crystal, symmetry, system, method, result
Sn2CGe, P63mc, "(0001) biaxial strain, ε = +2%", PBEsol, strain component in the direction normal to (0001) -0.947 %
Pd3Ni3GeSi2, P-6, -, PET-OMat-S (machine-learned potential), volume 13.1 A^3/atom
6H-SiC, P63mc, "at 12 GPa, started as P63mc (form 2)", non-SCC DFTB (tight binding), enthalpy H with P63mc (form 1) taken as zero -2.90 meV per atom
HfZrTi2O8 (hafnium zirconium titanium oxide), I-4, "(001) biaxial strain, ε = +1.2%", PBE, unit cell dimension a 5.047 Å; unit-cell edge length c 10.44 Å; crystal density 6.166 g cm⁻³; mean nearest-neighbor separation 1.919 Å; shortest O–X distance (X in the first shell) 1.867 Å; maximum first-shell bond length around oxygen 1.869 Å